First-principles data

According to TASK, Be₂InN₅Si₂ [C2] has a calculated excess of the least direct gap over the band gap in TASK of 0.19 eV.
According to r2SCAN, the (041) surface of NbWB [Cmcm] has a work function of 5.0 eV.
At the r2SCAN+rVV10 level, Ca2AuN [Cmcm] shows a bulk modulus of 68 GPa.
According to HSE06+D3, BrCu [Pnma] has a formation energy of -0.4 eV per atom. In the lab, BrCu (sphalerite, F-43m) shows a formation enthalpy of -104.6 kJ/mol.